crystal, space group, theory, remark, formation enthalpy [eV/atom]
V2Se3, P-31c, GGA-PBEsol, doubtful: it relaxed to a cell whose proportions differ from the given one's by over 8%, -0.7
MgV2S4, Fd-3m, mBEEF, doubtful: it includes the strain energy of another functional's geometry, -1.2
BaMg6Cu2Au2, Amm2, r²SCAN, -, -0.3
Zr6CrSb2, P-62m, r²SCAN, -, -0.5